DFT results

Calculations on GaInSSe [R3m] with HSE06 yield a calculated E_g^dir of 1.562 eV. Calculations on GaCa4LiAs4 [Cm] with HSE06@PBE yield a calculated E_g^dir of 0.797 eV.